DFT results

Calculations on Pb5Se4Te (C2/m, No. 12) (uniaxial [001] strain of +0.75%) with HSE yield a maximum distance from Te to its first-shell neighbors of 3.222 Å and a strain averaged over the two transverse directions of -0.242 %.
With HSEsol, we obtain for Mg2Cu3PtZn6 (Imm2, No. 44) a density of states N(E) averaged over approximately EF ± 0.4 eV of 0.289 states/eV per atom.
With HSE, we obtain for Ti3Zr (Cmmm) (on the lattice of Sc3Zr) a density of states N(E) averaged over approximately EF ± 0.2 eV of 0.680 states/eV per atom, an electron spin polarization in an energy window around EF of -15.06 % and a largest local spin magnetic moment μ_spin of 1.706 μ_B.
Calculations on TiZrNi2 (Amm2, No. 38) with vdW-DF-cx yield a mean atomic volume of 14.9 Å^3/atom.
Calculations on NaLiBe2Sb2 (P-3m1, No. 164) (uniaxial [11-20] strain of +2.4%) with HSE yield a calculated energy band gap of 1.33 eV.
Calculations on Ga5Al3N7Sb (P3m1, No. 156) with HSE yield a calculated energy band gap of 0.00 eV.
Calculations on Zn5Ag (P4/mmm, No. 123) with HISS yield a mean atomic volume of 15.2 Å^3/atom.
With optB88-vdW, we obtain for Hg3Zn3Se4Te2 (Cm, No. 8) a formation enthalpy of -0.38 eV atom⁻¹.
With r2SCAN+rVV10, we obtain for Ti3CuB4 (Pmmm, No. 47) (remark: doubtful: it includes the strain energy of another functional's geometry) a formation enthalpy of -0.86 eV atom⁻¹.
With rVV10, we obtain for MgBiSbF8 (Cm) a formation enthalpy of -2.81 eV atom⁻¹.
With r²SCAN, we obtain for La3BiS3 (C2/m) a mean atomic volume of 34.3 Å^3/atom.
Calculations on InGaBi2O8 (P-1, No. 2) with MACE-MPA-0 (machine-learned potential) yield a bulk modulus of 121 GPa.
With r²SCAN, we obtain for Nb3Mo5 (Cmmm, No. 65) an electron-phonon mass enhancement parameter λ of 0.270 and a mean free path le of conduction electrons at 300 K of 16.78 nm.
With GGA-PBEsol, we obtain for Pb5S4Te (R-3m) (+2% biaxial strain in the (11-20) plane, other dimensions held) a lowest zone-center optical phonon frequency (negative if imaginary) of -25.66 1/cm.
Calculations on BSi2Sb (I-42d, No. 122) with r²SCAN yield a formation enthalpy of 0.13 eV atom⁻¹.
With r²SCAN, we obtain for CdTlN3O6 (R3, No. 146) a lowest zone-center optical phonon frequency (negative if imaginary) of 43.18 1/cm, an average ε∞ of 3.290, a static refractive index n(0) averaged over directions of 1.814 and an optical birefringence (extraordinary minus ordinary) of 0.004.
With r²SCAN, we obtain for Ti2SiSb3 (P-4m2) an electrical resistivity at 300 K of 38.9 μΩ-cm.
Calculations on SbScF6 (R-3, No. 148) with GGA-PBEsol yield a calculated energy band gap of 4.30 eV.
With DFT-LDA, we obtain for Cs3Li3Sb2 (R-3m, No. 166) (remark: without LO-TO splitting) a highest-frequency Γ mode without LO–TO splitting of 466 1/cm.
With HSE03, we obtain for Ir2MnAl (P4/mmm, No. 123) a net magnetic moment μ of 1.12 μB/atom.
With mTASK, we obtain for BiSb3SSeTe4 (Cm, No. 8) a harmonic average of the effective mass of holes over crystal directions of 0.227 m0.
With HSE, we obtain for Cd2HgS3 (P63mc, No. 186) a mean atomic volume of 25.7 Å^3/atom.
Calculations on Hf2WPd (P4/mmm, No. 123) (uniaxial [110] strain of +1.5%) with HSE yield a mean atomic volume of 18.4 Å^3/atom.
Calculations on AlB2P2As (I-4m2, No. 119) (+3% isotropic strain within the (100) plane) with TASK yield a calculated energy band gap of 1.03 eV.
With r²SCAN, we obtain for VIr2Zn (P4/mmm) (+1% biaxial strain in the (001) plane) a calculated energy band gap of 0.00 eV.
With AM05, we obtain for CaCu2Zn2 (I4/mmm) a mean atomic volume of 17.0 Å^3/atom.
With r²SCAN, we obtain for K2CoF2Br2 (C2/m, No. 12) (+2% isotropic strain within the (001) plane) (remark: doubtful: two programs disagree under PBEsol) an E_strain of 2.673 meV per atom.
With r²SCAN, we obtain for Ti4CO (P2/m) (on the lattice of Zr4CO) a lowest zone-center optical phonon frequency (negative if imaginary) of 89.38 1/cm.
Calculations on Sc3Pd2Zn (P4/mmm, No. 123) with PET-OMat-S (machine-learned potential) yield a C44 of 45.62 GPa, a polycrystalline Poisson's ratio ν (Hill average) of 0.321, an aggregate compressional wave velocity VP of 4.858 km/s, a vt (polycrystal) of 2.494 km/s and a ΘD (elastic) of 314.8 K.
Calculations on Rb2Ga2SiGe (P-6m2, No. 187) with SCAN yield a mean atomic volume of 29.5 Å^3/atom.
With GGA-PBEsol, we obtain for Zr2Ti3VO2 (Imm2, No. 44) (uniaxial ε_[010] = -3.6%, ε⊥ = 0) a density of states N(E) averaged over approximately EF ± 0.2 eV of 0.631 states/eV per atom, an E_strain of 17.05 meV per atom and a uniaxial tensile stress (negative in compression) of -11.20 GPa.
Calculations on ZrS2 (zirconium disulfide) (P63mc, No. 186) (uniaxial ε_[0001] = +3.6%, ε⊥ = 0) with MS-B86bl yield a calculated minimum direct energy gap of 1.954 eV.